| Compound | Space group | System | Functional | Remark | Surface energy [J/m^2] | lab value |
|---|---|---|---|---|---|---|
| MgAlB₄ | Immm | (100) slab, 7.6 Å thick film | DFT (LDA) | doubtful: it includes the strain energy of another functional's geometry | 2.86 | - |
| AlIn5N6 | P31m | (10-10) surface, 15.8 Å film | DFT (LDA) | doubtful: it includes the strain energy of another functional's geometry | 1.61 | - |
| θ-TaN | P-6m2 | (11-20) surface, 13.3 Å film | r2SCAN+SOC | doubtful: it includes the strain energy of another functional's geometry | 3.47 | - |
| Hf₂TiMoC₄ | C2/m | (010) slab, 6.3 Å thick film | DFT-PBEsol | - | 3.42 | - |
| Si₃C | P3m1 | (112̄0) slab, 6.8 Å thick film | DFT-PBE | - | 0.63 | - |
| WAl12 | Im-3 | (001) surface, 11.4 Å film | PET-OMat-S (machine-learned potential) | - | 1.19 | - |
| TaMo2 | Cmcm | (001) surface, 6.7 Å film | EAM (force field) | - | 2.18 | - |
| ZrMoIr₂Si₂ | Pmc2₁ | (010) slab, 14.5 Å thick film | DFT-PBEsol | - | 2.79 | - |
| Ti | P6/mmm | (101̄0) slab, 9.0 Å thick film | DFT-r2SCAN | - | 2.30 | Ti (phase not stated): mean surface energy = 1.69 J/m² (at melting point) |
| VPt₃ | Pm3̄m | (111) slab, 11.3 Å thick film | DFT-PBEsol | doubtful: it includes the strain energy of another functional's geometry | 2.25 | - |
| NbP | I4₁md | (110) slab, 7.0 Å thick film | DFT-PBEsol | - | 2.51 | - |
| MgHg₂ | I4/mmm | (101) slab, 10.5 Å thick film | DFT-PBEsol | - | 0.68 | - |